First-principles data

r2SCAN meta-GGA gives Ca₃ErSc₇ThO₁₆ in P2₁, #4 a mass density of 5.31 g cm⁻³, an energy above the convex hull of competing phases of 81 meV per atom and a DOS at the Fermi level of 0.19 per eV per atom.
optB88-vdW gives InRhS₃ in R3m, #160 a mass density of 4.89 g cm⁻³ and an energy above the convex hull of competing phases of 90 meV per atom.
r2SCAN+rVV10 gives Sb₇Te in C2/m, #12 a mass density of 6.92 g cm⁻³, an energy above the convex hull of competing phases of 62 meV per atom, a crystal binding energy relative to isolated atoms of 2.72 eV per atom and a DOS at the Fermi level of 0.49 per eV per atom.
r2SCAN+rVV10 predicts that In2Se2S in P3m1 has a mass density of 5.45 g cm⁻³ and a crystal binding energy relative to isolated atoms of 3.42 eV per atom.
r2SCAN meta-GGA predicts that TcSb in P2₁3, #198 has a mass density of 10.08 g cm⁻³, an energy above the convex hull of competing phases of 196 meV per atom and a crystal binding energy relative to isolated atoms of 4.26 eV per atom.
r2SCAN+rVV10 gives Cs₂RbPd₃In₅ in P-3m1, #164 a mass density of 4.83 g cm⁻³, an energy above the convex hull of competing phases of 57 meV per atom, a crystal binding energy relative to isolated atoms of 2.99 eV per atom and a DOS at the Fermi level of 0.49 per eV per atom.
revTPSS predicts that MgNi₂₈In₈Ga₃N₈ in Pm, #6 has a mass density of 8.78 g cm⁻³ and a DOS at the Fermi level of 0.33 per eV per atom.
r2SCAN meta-GGA predicts that TiNi6Pt4ZnAl8 in P4mm has a mass density of 9.44 g cm⁻³, an energy above the convex hull of competing phases of 36 meV per atom, a crystal binding energy relative to isolated atoms of 5.05 eV per atom and a DOS at the Fermi level of 0.47 per eV per atom.
r2SCAN meta-GGA gives Be₅TiN₄ in Pmma, #51 a mass density of 3.45 g cm⁻³, an energy above the convex hull of competing phases of 86 meV per atom and a crystal binding energy relative to isolated atoms of 5.51 eV per atom.
r2SCAN meta-GGA gives Dy5Co(BO3)6 in P-3 a mass density of 6.11 g cm⁻³ and an energy above the convex hull of competing phases of 64 meV per atom.
r2SCAN+rVV10 gives MgIn₂Se₂S₂ in Imma, #74 a mass density of 4.77 g cm⁻³, an energy above the convex hull of competing phases of 20 meV per atom and a crystal binding energy relative to isolated atoms of 3.63 eV per atom.
r2SCAN+U gives CaNdNiTaO₆ in Pc, #7 a mass density of 7.15 g cm⁻³ and an energy above the convex hull of competing phases of -8 meV per atom.